Calculated properties

| Compound | Symmetry | Functional | Result |
|---|---|---|---|
| Bi2NiO6 | P4_2/mnm, No. 136 | r2SCAN+U | MFP above which phonons contribute half of κ_L at room temperature from the Boltzmann transport equation with r²SCAN+U 53.0 nm; four-phonon contribution to the total scattering rate of heat-carrying phonons at room temperature (BTE, r2SCAN+U) 7.5 % |
| AlNbO4 | Cmmm, No. 65 | HSE06 | computed VBM–CBM gap 3.05 eV |